Q: What does DFT-HSE06 give for a Si-on-Hf substitution (SiHf) in monoclinic HfZrO4 (Pc) (modeled as an ordered alloy) (remark: shallow levels aren't counted)?
A: The highest stable charge is 1 e.

Task: estimate the DFT-HSE06 result for F on O's site next to N on O's site in HfSiO4 (I41/amd) (remark: F_O–N_O(+5) may not be converged; the host may rearrange around F_O–N_O(+5); shallow levels aren't counted).
Answer: highest stable charge 5 e

Task: estimate the DFT-HSE06 result for a Si–Al defect pair (SiGe–AlGe) in rutile GeO2 (remark: shallow levels aren't counted).
Answer: highest stable charge 0 e and lowest stable charge -1 e

Task: estimate the DFT-HSE06 result for a N–N defect pair (NP–NP) in 3C-GaP (remark: shallow levels aren't counted).
Answer: highest stable charge 0 e and lowest stable charge -1 e